First-principles data

a mean-field microkinetic model on rev-vdW-DF2 (worse than guessing on published processes) predicts that thermal atomic layer deposition of molybdenum on Mo(321) from bis(cyclopentadienyl)molybdenum dihydride with O₃ as the co-reactant (doses: 10 Pa for 2 s then 100 Pa for 10 s, with 5 s purges) (remark: this model missed its lab check; every site acts as a step edge in the model; the precursor already loosens a ligand as it lands; the model has no sink for the precursor's carbon, so any that stays limits growth; saturation is unsure, as dense layers rebuild the surface; by-products leave only because the model's crowding weakens their binding; self-limited growth) has a net Mo growth per cycle (300 °C) of 2.1 atoms/nm² and a net Mo growth per cycle (400 °C) of 2.0 atoms/nm².
a mean-field microkinetic model on r2SCAN+rVV10//rev-vdW-DF2 (worse than guessing on published processes) predicts that thermal ALD of MoSi₂ on Si-terminated tetragonal MoSi₂(112) using MoI₄, SiCl₄ and H₂ in sequence (doses: 10 Pa for 2 s then 100 Pa for 10 s then 100 Pa for 10 s, with 5 s purges) (remark: this model missed its lab check; growth from the precursor alone may be false; no growth of MoSi2; that may be false, as this functional puts deposition too far uphill; not yet steady) has a net Mo growth per cycle (100 °C) of 0.014 atoms/nm², a net Si growth per cycle (100 °C) of -0.013 atoms/nm², a net Mo growth per cycle (300 °C) of 0.053 atoms/nm² and a net Si growth per cycle (300 °C) of 0.00 atoms/nm².
a mean-field microkinetic model on r2SCAN+rVV10//rev-vdW-DF2 (worse than guessing on published processes) predicts that MoF₅/SiH₃N(CH₃)₂ thermal ALD of Mo₃Si (MoF₅ dosed first) on Si-terminated Mo₃Si(110) (doses: 10 Pa for 2 s then 100 Pa for 10 s, with 5 s purges) (remark: this model missed its lab check; growth from the precursor alone may be false; some by-products' volatility is assumed; saturation is unsure, as dense layers rebuild the surface; self-limited growth, off the film's composition, with solid C favoured; the amount may depend on the film's assumed reach) has a net Mo growth per cycle (300 °C) of 12 atoms/nm², a net Si growth per cycle (300 °C) of 25 atoms/nm², a net Mo growth per cycle (400 °C) of 13 atoms/nm² and a net Si growth per cycle (400 °C) of 26 atoms/nm².